glassy InGaZnO4, O atom (neighbours Ga at 1.81 Å (which has 4 O), Ga at 1.86 Å (4 O), In at 2.23 Å (6 O); 2.62 Å from the defect) at an O vacancy (charge +2; the missing O was bonded to 1 In, 1 Ga and 2 Zn; nearest metals Zn at 1.9 Å, Ga at 2.1 Å, Zn at 2.5 Å, In at 3.0 Å and Ga at 3.1 Å)
functional: HSE06 on r2SCAN geometries
remark: such values missed their lab check; a learned potential made the glass
quadrupole coupling C_Q of ¹⁷O: 5.32 MHz
field-gradient asymmetry η: 0.57

gaseous dicobalt octacarbonyl (Co2(CO)8), O atom (bonded to C; O-C 1.14 Å; one of 6 alike), isolated molecule
functional: r2SCAN ΔSCF on r2SCAN+rVV10 geometries
core-level O 1s binding energy (from the vacuum level, calibrated to one measured line): 540.15 eV
core-level O 1s binding-energy shift (relative to O bonded to 2 H in gaseous H2O): 0.25 eV
initial-state part of the O 1s shift (relative to O bonded to 2 H in gaseous H2O): 2.84 eV
final-state (screening) part of the O 1s shift (relative to O bonded to 2 H in gaseous H2O): -2.59 eV